At the rev-vdW-DF2 level, a nanosheet of Ga₄TeSeS₂ (#8) (1 layer thick) (remark: doubtful) shows an EA of 4.46 eV.
At the HSE06@PBE level, GeSiO₄(001) surface (#113) (16.7 Å thick layer) shows an EA of 5.00 eV.
At the r²SCAN level, the (001) surface of Sc2TaNbO8 (Immm) (3.4 Å film) shows an EA of 4.08 eV.
According to rVV10, a sheet of PbSeO3 (P21/m) (1 layer) has an EA of 2.58 eV.
According to PBEsol, the (100) surface of HfO2 (Pca21) (5.2 Å film) has an EA of 3.37 eV. When HfO2 (phase not stated) is measured, the electron affinity is 2.7 eV.
At the PBEsol level, Mg₂ZnO₃(001) surface (#139) (6.3 Å thick layer) shows an EA of 2.42 eV.
According to LAK, rutile-type SiO₂(001) surface (9.4 Å thick layer) has an EA of 3.76 eV. Measurements on SiO2 (amorphous) find an electron affinity of 0.9 eV (298 K).
According to PBEsol, antifluorite Li₂S(111) surface (16.5 Å thick layer) has an EA of 1.22 eV.
According to HSEsol, ZrGeO₄(100) surface (#119) (7.7 Å thick layer) has an EA of 3.62 eV.
According to PBE, SnGe₄Si(112̄0) surface (#156) (d_slab = 6.2 Å, hydrogen termination) has an EA of 3.54 eV.
At the LDA level, a nanosheet of Ge₂Sc₂Se₅ (#164) (1 layer thick) shows an EA of 5.07 eV.
At the HSE06@PBE level, hexagonal BaCl₂(101̄0) surface (6.9 Å thick layer) shows an EA of 1.87 eV.
According to PBE, hexagonal LaCl₃(0001) surface (6.6 Å thick layer) has an EA of 3.60 eV.
According to PBEsol, Ge₃SSeTe(112̄0) surface (#156) (7.9 Å thick layer) has an EA of 4.08 eV.
At the LDA level, GaAl₂P₂N(100) surface (#44) (9.0 Å thick layer) shows an EA of 4.60 eV.
According to PBE+D3(BJ), a nanosheet of Zn₂NCl (#156) (1 layer thick) (remark: doubtful) has an EA of 3.49 eV.